Crystal	Symmetry	Functional	Energy per atom referenced to the P63/mmc structure [meV per atom]
tetragonal NbRu$_3$	I4/mmm, tetragonal	SevenNet-0 (machine-learned potential)	25.21